crystal & space group & system & theory & result \\
\hline
KNa2Au3SbP & R3m, no. 160 & +1.6% biaxial strain parallel to (0001) & r2SCAN+rVV10 & elastic strain energy 2.236 meV per atom; average in-plane normal stress (+ tensile, − compressive) 0.887 GPa \\
SrHOI & P63mc, no. 186 & pressure: 1.5 GPa & optB88-vdW & volume 21.9 Å^3/atom \\
Hf3SiO8 & P-43m, no. 215 & - & GGA-PBEsol & ν_H 0.326; aggregate compressional wave velocity V_P 6.438 km/s; isotropic aggregate V_S 3.273 km/s; Debye temperature from elastic wave velocities 503.2 K \\
BSiAsN4 & R3, no. 146 & - & HSE & calculated minimum direct band gap 5.746 eV; directionally averaged hole effective mass (harmonic mean) 1.268 m0 \\